Simulation summary

Calculations on As on the N site in Ti3GeN2 (P6_3/mmc) (1-in-16 replacement) with r2SCAN yield a unit-cell edge length a of 3.045 angstrom, a length of lattice vector c of 17.91 angstrom, an average of the 6 shortest interatomic distances from the doping site of 2.349 angstrom and a change in average atomic volume of 3.279 %.
With BLYP, we obtain for the V3Ag2(110) surface (I4/mmm) (t_film = 4.2 Å) (remark: doubtful: it includes the strain energy of another functional's geometry) a γ_surf of 1.23 J m⁻².
With MACE-MPA-0 (machine-learned potential), we obtain for Ba3In2Bi2Sb2 (Cm) a cell volume per atom of 38.1 Å³ per atom.
Calculations on As substituting for Sb in half-Heusler LuPtSb (F-43m) (1 in 8) with r²SCAN+SOC yield an energy of substitution of 0.35 eV.
Calculations on the (101) surface of Pd3CuGa2 (P4/mmm) (11.7 Å film) with HISS+SOC yield a computed bandgap of 0.00 eV.
With r2SCAN, we obtain for Ga5P2AsSb2 (Imm2) a mh* (harmonic average over directions) of 0.120 m_0.
Calculations on Li4MgZnCd2As4 (I-42m) with LDA yield a mh* (harmonic average over directions) of 0.124 m_0, a Voigt–Reuss–Hill shear modulus of 37.57 GPa, an E_VRH of 93.29 GPa, a highest Gamma-point phonon wavenumber of the calculated cell of 382.0 cm-1, a Li2MgCdAs2–Li2ZnCdAs2 mixing energy (P-4m2 endmembers as reference) of 1.637 meV atom⁻¹ and a VRH Poisson's ratio of 0.241.
With r²SCAN+SOC, we obtain for the (100) surface of Sn5As4P (I4/mmm) (8.0 Å film) (remark: doubtful) a mean density of states in a window of roughly ±0.2 eV centred on EF of 0.401 states/eV per atom.
With PBEsol, we obtain for the MgHg2S3(010) surface (Imm2) (t_film = 18.4 Å) a γ_surf of 0.26 J m⁻².
Calculations on the Ta2Co(100) surface (I4/mcm) (t_film = 6.1 Å) with PBEsol yield a mean density of states in a window of roughly ±0.2 eV centred on EF of 1.243 states/eV per atom.
With r2SCAN, we obtain for neutral antisite Ga on the Zr sublattice (8-fold site) in Zr3Ru4Ga (P4/mmm) (supercell size: 32 atoms) a mean density of states in a window of roughly ±0.4 eV centred on EF of 0.336 states/eV per atom.
With HSE06, we obtain for La on the K site in K2HfTaO6 (Fm-3m) (1-in-8 replacement) a mean density of states in a window of roughly ±0.4 eV centred on EF of 0.246 states/eV per atom.
Calculations on mercury (P6_3/mmc) with r2SCAN (remark: doubtful) yield a unit-cell edge length a of 3.418 angstrom.
Calculations on CrAu8 (I4/mmm) with PBEsol yield a magnetic moment of 0.47 μ_B/atom.
With r²SCAN+SOC, we obtain for Pd on the vanadium site (7-fold site) in V5S4 (I4/m) (1-in-15 replacement) (remark: doubtful: the average over energy may be far from the value at the Fermi level itself, and can even change the other way) a mean density of states in a window of roughly ±0.4 eV centred on EF of 0.566 states/eV per atom.
With MVS, we obtain for the ScNbSi(100) surface (P4/nmm) (t_film = 9.6 Å) a mean density of states in a window of roughly ±0.2 eV centred on EF of 1.047 states/eV per atom.